Computed values

| crystal | space group | method | result |
|---|---|---|---|
| TiMnGa2 | No. 123 | r²SCAN | NN Mn–Ga separation 2.76 Å; NN Ti–Ga separation 2.76 Å |
| Hf3Fe2Ir | No. 123 | r²SCAN | NN Hf–Fe separation 2.70 Å; NN Hf–Ir separation 2.82 Å |